{"compound": "Co5 Si3(001) surface", "space_group": "I4/mcm, No. 140", "method": "r2SCAN", "surface energy σ [J m-2]": 1.76}
{"compound": "Ir2Sb3O6", "space_group": "P21/c", "system": "no spin", "method": "r2SCAN+rVV10", "formation enthalpy [eV/atom]": -1.05}
{"compound": "B1 In4", "space_group": "P2/m, No. 10", "method": "r2SCAN", "formation enthalpy [eV/atom]": 0.07}
{"compound": "kesterite Cu2ZnGeS4", "space_group": "I-4", "method": "AFQMC on cohesion (with the RPA's size correction)", "auxiliary-field QMC cohesive energy E_coh [eV/atom]": 3.70, "proportion of the cohesion energy arising from correlation effects [%]": 47}